First-principles data

We ran DFT-PBEsol on rhombohedral PbB2SnO6 (space group R-3) and found that its lowest optical phonon at the zone centre (negative if imaginary) is 84.60 cm⁻¹, its mean electronic relative permittivity is 4.017, its long-wavelength refractive index (mean over directions) is 2.004 and its birefringence (extraordinary less ordinary index) is -0.108.
When hexagonal Ni3W (space group P63/mmc) is calculated with DFT-PBEsol, the lowest optical phonon at the zone centre (negative if imaginary) is 99.27 cm⁻¹, the reflectance at 589 nm is 65.51 %, the extinction coefficient at 589 nm is 4.677, the refractive index at 193 nm is 1.079 and the extinction coefficient at 193 nm is 2.257.
We ran rVV10 on monoclinic Ga2P2Se3Te3 (space group P2/m) and found that its lowest optical phonon at the zone centre (negative if imaginary) is -159.7 cm⁻¹.
When In3Ga2Sb5 (space group I-4m2) is calculated with SevenNet-l3i5 (machine-learned potential), the lowest optical phonon at the zone centre (negative if imaginary) is 29.71 cm⁻¹.
When tetragonal Mo13W2Ta (space group P4/mmm) is calculated with PET-MAD-S 1.6 (machine-learned potential), the lowest optical phonon at the zone centre (negative if imaginary) is 105.7 cm⁻¹.
We ran hybrid DFT (HSE06) on hexagonal Lu3O (space group P6322) and found that its lowest optical phonon at the zone centre (negative if imaginary) is 68.95 cm⁻¹.
When cubic dicobalt trioxide (Co2O3) (space group Ia-3) (at the lattice parameters of Mn2O3) is calculated with DFT (r2SCAN), the lowest optical phonon at the zone centre (negative if imaginary) is -85.58 cm⁻¹.
We ran r²SCAN+D3(BJ) on triclinic C16H22Br6F2As2Sn (space group P-1) and found that its lowest optical phonon at the zone centre (negative if imaginary) is 21.26 cm⁻¹, its mean electronic relative permittivity is 2.981 and its long-wavelength refractive index (mean over directions) is 1.726.
We ran rev-vdW-DF2 on H3Se2 (space group P1) and found that its lowest optical phonon at the zone centre (negative if imaginary) is 48.82 cm⁻¹.
We ran MACE-MPA-0 (machine-learned potential) on monoclinic CaO6I2 (space group C2/c) and found that its lowest optical phonon at the zone centre (negative if imaginary) is 33.75 cm⁻¹.
When orthorhombic CuCo6Ti5 (space group Immm) is calculated with EAM (force field) (remark: doubtful: it relaxed to a cell whose proportions differ from the given one's by over 8%), the lowest optical phonon at the zone centre (negative if imaginary) is 100.0 cm⁻¹.
When monoclinic Co3Ru7Nb2 (space group Pm) is calculated with SevenNet-0 (machine-learned potential), the lowest optical phonon at the zone centre (negative if imaginary) is 28.06 cm⁻¹.
When β-krypton(II) fluoride (at p = 8 GPa) is calculated with rVV10, the lowest optical phonon at the zone centre (negative if imaginary) is -59.43 cm⁻¹.
When Rb2CaCl2I2 (space group I4/mmm) is calculated with PET-MAD-S 1.6 (machine-learned potential), the lowest optical phonon at the zone centre (negative if imaginary) is 32.25 cm⁻¹.
When tetragonal CrPbLi2O4 (space group I-42m) is calculated with DFT-PBEsol, the lowest optical phonon at the zone centre (negative if imaginary) is 87.10 cm⁻¹.
We ran rVV10 on triclinic C7H6N4Se3 (space group P-1) and found that its lowest optical phonon at the zone centre (negative if imaginary) is 23.03 cm⁻¹.
When tetragonal Ni6FeZr (space group P4/mmm) is calculated with EAM (force field), the lowest optical phonon at the zone centre (negative if imaginary) is 108.6 cm⁻¹.
We ran DFT (LDA) on CoNi2Ga (space group P4/mmm) and found that its lowest optical phonon at the zone centre (negative if imaginary) is 166.3 cm⁻¹.
We ran DFT (r2SCAN) on trigonal MoNaRbF6 (space group P312) (remark: doubtful: the run may have ended in a false, metastable or unconverged electronic or spin state) and found that its lowest optical phonon at the zone centre (negative if imaginary) is -887.4 cm⁻¹.
When tetragonal Cu3Ni4 (space group I4/mmm) is calculated with EAM (force field), the lowest optical phonon at the zone centre (negative if imaginary) is 83.57 cm⁻¹.
We ran N12 on tetragonal Sn4Fe (space group P4/mcc) and found that its lowest optical phonon at the zone centre (negative if imaginary) is 58.19 cm⁻¹.
When orthorhombic PtLuCd2 (space group Cmcm) is calculated with DFT-PBEsol, the lowest optical phonon at the zone centre (negative if imaginary) is 54.06 cm⁻¹.
When Ti2Ta3Hf3 (space group Immm) is calculated with SevenNet-0 (machine-learned potential), the lowest optical phonon at the zone centre (negative if imaginary) is 27.41 cm⁻¹.
We ran DFT-PBEsol on tetragonal NiRu2Ti (space group P4/mmm) and found that its lowest optical phonon at the zone centre (negative if imaginary) is 147.9 cm⁻¹.